SnGa2In2O8 (#12), neutral O vacancy defect (next to 1 In and 2 Sn), supercell size: 39 atoms, reference: pure elements by HSE (remark: doubtful: it includes the strain energy of another functional's geometry) → energy of formation 3.81 eV
B3PAsSb (#8), neutral Sb vacancy defect, supercell size: 36 atoms, reference: pure elements by HSE (remark: doubtful: it includes the strain energy of another functional's geometry) → energy of formation 4.83 eV
In6P4AsSb (P3m1), neutral Sb-on-In antisite (site 5 of 6), 36-atom cell, from the pure elements by rSCAN (remark: doubtful: it includes the strain energy of another functional's geometry) → energy of formation 2.13 eV
Pb7Se6Te (#2), neutral Se vacancy defect (site 2 of 3), supercell size: 28 atoms, reference: pure elements by AM05 (remark: doubtful: it includes the strain energy of another functional's geometry) → energy of formation 2.45 eV